r²SCAN gives a Ga atom (bonded to 4 O; 3.66 Å from the defect) at interstitial H (charge +1; as a hydroxyl; nearest metals Zn at 2.3 Å, Ga at 2.3 Å, Zn at 2.4 Å, Ga at 2.6 Å and Ga at 2.6 Å) in amorphous gallium-zinc oxide (1:1 Ga:Zn) (remark: such values missed their lab check; a learned potential made the glass) a nuclear quadrupole coupling constant C_Q of ⁷¹Ga of -8.7 MHz and a quadrupolar asymmetry parameter η_Q of 0.60.